r2SCAN+rVV10 run on H-covered Si(001)-2×1, strained by +1.5% in its plane, neutral Sb atom on Si's site, 2.44 nm² cell (remark: a state is metallic, and so sensitive to the k-mesh) finished: mean length of the Sb atom's bonds to the host (in the third atomic layer (between the dimer rows)) = 2.61 Å, mean length of the Sb atom's bonds to the host (in the third atomic layer (under a dimer row)) = 2.56 Å, mean length of the Sb atom's bonds to the host (in the fourth atomic layer (between the dimer rows)) = 2.59 Å, mean length of the Sb atom's bonds to the host (in the fourth atomic layer (under a dimer row)) = 2.54 Å, mean length of the Sb atom's bonds to the host (in the sixth atomic layer) = 2.57 Å, mean length of the Sb atom's bonds to the host (in the ninth atomic layer) = 2.57 Å